| Compound | Symmetry | Case | Theory | Result |
|---|---|---|---|---|
| chalcopyrite-type CuPN2 | - | gallium-on-phosphorus substitution (Ga_P), 1 in 8 | r²SCAN+D4 | net magnetic moment of the simulation cell (spin only) 2 μ_B; largest on-site spin moment 0.204 μ_B |
| monoclinic Cd1 Pb2 Se4 Sn1 | P2/m, No. 10 | neutral antisite tin on the cadmium sublattice (Sn_Cd), 32-atom cell | hybrid DFT (HSE06) | computed energy gap between occupied and unoccupied states 0.126 eV |
| mitrofanovite Pt3Te4 | R-3m, No. 166 | nitrogen-on-tellurium substitution (N_Te) (site 2 of 2), 1 in 16 | DFT (r2SCAN) | substitutional energy 3.63 eV |
| K2ThF6 | P-62m | O substituting for F (10-fold site), 16.7% O | DFT (r2SCAN) | net magnetic moment of the simulation cell (spin only) 1 μ_B; largest on-site spin moment 0.903 μ_B |